DFT results

LDA run on tetragonal Ba4PBiO (I4mm), (100) slab, thickness t = 5.1 Å finished: ionisation energy = 1.40 eV